First-principles data

alpha-EuB2O4 was studied in r2SCAN, where its quadrupole coupling size (B) equals 2.46 MHz and its highest NQR line (B) equals 1.29 MHz.
Within r2SCAN, Ta2PtGa3 (P63/mmc) is found to have a quadrupole coupling size (Ga) of 16.8 MHz and a highest NQR line (Ga) of 9.44 MHz.
Ag2CuCoO4 (P2/m) was studied in r2SCAN+U, where its quadrupole coupling size (Co) equals 14.8 MHz and its highest NQR line (Co) equals 3.13 MHz.
Au2InBi (Pmmn) was studied in r2SCAN, where its quadrupole coupling size (Bi) equals 139 MHz and its highest NQR line (Bi) equals 23.1 MHz.
SrLa2Co3O9 (P-1) was studied in r2SCAN+U, where its quadrupole coupling size (La) equals 6.55 MHz and its highest NQR line (La) equals 1.39 MHz.
Within r2SCAN, LaScRh2Ga2 (P-3m1) is found to have a quadrupole coupling size (Ga) of 8.35 MHz and a highest NQR line (Ga) of 4.18 MHz.
Within r2SCAN, Ca2RuF8 (C2/m) is found to have a quadrupole coupling size (Ru) of 173 MHz and a highest NQR line (Ru) of 51.9 MHz.
Within r2SCAN, CaMgAgZn2 (Imm2) is found to have a quadrupole coupling size (Mg) of 1.78 MHz, a highest NQR line (Mg) of 0.487 MHz, a field gradient Vzz (Ag) of -6.56 ×10²¹ V/m² and a field gradient's asymmetry (Ag) of 0.49.
Within r2SCAN, BaMgAu2In (I-4m2) is found to have a quadrupole coupling size (Mg) of 1.64 MHz, a highest NQR line (Mg) of 0.493 MHz, a field gradient Vzz (In) of -3.93 ×10²¹ V/m², a field gradient's asymmetry (In) of 0.00, a quadrupole coupling size (In) of 73.4 MHz and a highest NQR line (In) of 12.2 MHz.
Within r2SCAN, La3Mg2Co2 (C2/m) is found to have a quadrupole coupling size (Co) of 35.0 MHz and a highest NQR line (Co) of 7.06 MHz.
Within r2SCAN, AgMoAsO6 (P-31c) is found to have a quadrupole coupling size (O) of 4.14 MHz and a highest NQR line (O) of 1.15 MHz.
Within r2SCAN, MgMnIr4Ga2 (P4/mmm) is found to have a quadrupole coupling size (Mn) of 1.87 MHz and a highest NQR line (Mn) of 0.555 MHz.